DFT results

| formula | symmetry | case | functional | computed band gap [eV] |
|---|---|---|---|---|
| Hf2ZrNbS8 | P3m1 | -1.6% uniaxial strain along [1-100] | vdW-DF2 | 0.0 |
| MoCrIr6 | P4/mmm | -1.5% uniaxial strain along [100] | MS-PBEl | 0.0 |